Simulation summary

Within HSE06, O-deficient site (V_O) with 2 H added, close to the a-HfO2/a-Al2O3 interface (within non-crystalline Al2O3, 0.1 Å from interface no. 1) (remark: one site in one model; a metastable level; this method missed its lab check) is found to have a +1/0 CTL referenced to the VBM of amorphous HfO2 of 2.36 eV.
Within r2SCAN, an ordered alloy with Ti on 1 of 16 W sites in W in Im-3m (neutral W15Ti cell of symmetry Pm-3m, in tension along [100], other stresses relaxed) (remark: not checked against measurements; earlier instabilities weren't tested) is found to have an ideal strength in tension (first peak of the true stress vs. strain curve) of 33.5 GPa, a nominal tensile strain at the stress maximum of 16.4 % and a change in ideal tensile strength relative to the pure host of 3.6 %.
Within HSE06, F on S's site next to O on S's site in 2H-MoS2 in P63/mmc (2H polytype, at the measured lattice, charge +1, C3v symmetry) is found to have a ⟨d(O–Mo)⟩ over 3 Mo neighbors of the defect O of 2.028 Å and a ⟨d(F–Mo)⟩ over 3 Mo neighbors of the defect F of 2.205 Å.
Within rev-vdW-DF2//r2SCAN+rVV10, the etch step (*Si)2SiBr2 + Br2(g) → (*Si)SiBr3 + *SiBr (Br2 breaking the Si-Si back bond; once the site has reacted with 1 Br2) on Si(100)-(2×1), with one Br on each dimer atom (1.18 nm² cell) (remark: not checked against measurements; includes the strain of a crowded layer; one ligand starts as a bridge to another atom) is found to have an adsorption energy before reaction (negative if bound) of -0.30 eV.
the elementary step CH3CCH2* → CH2CCH2* + H* on the Al/Cu-terminated η2-CuAl(001) surface, with cell axes ordered b < c < a was studied in harmonic transition-state theory on r2SCAN+rVV10//rev-vdW-DF2 (remark: the same calculation in rev-vdW-DF2 missed its lab check on barriers), where its log10(k_f/s⁻¹) at 200 °C equals 5.6, its log10(k_f/s⁻¹) at 300 °C equals 6.8, its log10(k_f/s⁻¹) at 400 °C equals 7.6 and its log10 of the site-normalized backward rate constant in s⁻¹ at unit coverages, 300 °C equals 4.0.
An O atom (bonded to 3 In; 3.35 Å from the defect) at an O vacancy with one H 2.1 Å away (charge -1; as H on metal; the missing O was bonded to 2 In and 1 Ga; the metals nearest to the vacant site are Ga at 1.6 Å, In at 2.0 Å, In at 2.2 Å, In at 3.7 Å and Ga at 3.7 Å) in amorphous In-Ga-O with In:Ga = 1:1 was studied in r2SCAN (remark: not checked against measurements; a learned potential made the glass; it may ionize in a larger cell; metals trap two of the electrons, and in HSE06 such forms are almost never as stable as charge +1; without the cell's charged background, about 0.2 eV higher per unit of positive charge; with the core hole its sign may differ), where its O 1s binding energy shift in the initial-state approximation, relative to the O mean in the pristine film equals -0.29 eV and its initial-state O 1s core-level binding energy shift relative to the same atom in the defect-free structure equals 0.01 eV.
Within r2SCAN, an O atom (bonded to 3 Ga; 3.90 Å from the defect) at interstitial H (charge +1; as a hydroxyl; nearest metals Ga at 2.4 Å, Zn at 2.7 Å, In at 2.7 Å, Ga at 2.8 Å and In at 3.2 Å) in amorphous mixed oxide of indium, gallium and zinc in the atomic proportions 3:2:1 (remark: not checked against measurements; a learned potential made the glass; without the cell's charged background, about 0.2 eV higher per unit of positive charge; with the core hole its sign may differ) is found to have an O 1s binding energy shift in the initial-state approximation, relative to the O mean in the pristine film of 0.29 eV and an initial-state O 1s core-level binding energy shift relative to the same atom in the defect-free structure of -0.03 eV.
Zn_3 cluster on the clean NiAl(110) surface (lowest-energy structure found, unreacted with the surface) was studied in r2SCAN+rVV10 (remark: this method missed its lab check), where its −E_form per atom of the adsorbed cluster, relative to isolated adatoms (positive = stable) equals 0.06 eV, its reaction energy for cluster(N) → cluster(N−1) + isolated adatom, all adsorbed equals 0.15 eV, its per-atom energy with the bulk metal as zero equals 0.10 eV and its E_b = (E_slab + n E_atom − E_cluster/slab)/n equals 1.58 eV.
Within PBEsol ΔSCF on HSE06 geometries, an O atom (bonded to 3 Si at 1.82 to 1.84 Å; 0.3 Å from the defect's centre; 2.5 Å into the 4H-SiC from the interface) at a C vacancy (charge +1; spin moment 1 μB; 2.2 Å into the 4H-SiC from the interface) in a stack of SiO2/4H-SiC(11-20) (remark: atoms' shifts narrowly missed their lab check; one small model of the interface; the mean of any spin-split line; atoms move off their sites; includes this model's interface dipole) is found to have an oxygen 1s binding energy minus its average over the interior of the amorphous SiO2 lacking the defect of 1.07 eV.
Ga on Al's site next to a vacancy of N in wurtzite AlN in P63mc (charge +2, spin 1/2, about Cs symmetry, nucleus: Al with 4 N at 1.87 to 1.92 Å, 6.35 Å from the atom with the most spin, mean of 2 alike) was studied in PBEsol on HSE06 geometries (remark: the sign means little, as η is near 1), where its ²⁷Al C_Q equals 3.20 MHz.
An ordered monolayer of the sulfonic acid C12H26O3S (R-SO3H → RSO3* + H*, R = dodecyl, H* on a surface anion) on pristine (110) face of RuO2 was studied in BEEF-vdW on rev-vdW-DF2 geometries (remark: not checked against measurements; r2SCAN+rVV10's magnetism here may be an artefact; a small difference, which magnifies errors; at one density or more, without spin, though the layer may be magnetic), where its ΔE per added molecule (2.55 → 3.40 molecules/nm², ΔE < 0 favorable) equals -1.2 eV.
An O atom (neighbours Ga at 1.85 Å (which has 4 O), Ga at 1.90 Å (5 O), In at 2.10 Å (6 O); 2.37 Å from the defect) at an O vacancy (charge +2; the missing O was bonded to 1 In and 2 Ga; nearest metals In at 2.3 Å, Ga at 2.5 Å, Ga at 2.9 Å, Ga at 3.1 Å and Ga at 3.3 Å) in amorphous In-Ga oxide (In:Ga = 1:5) was studied in r2SCAN (remark: such values missed their lab check; a learned potential made the glass; includes a lasting rearrangement of the glass), where its ¹⁷O QCC (C_Q) equals 5.32 MHz and its asymmetry parameter of the nuclear quadrupole interaction equals 0.80.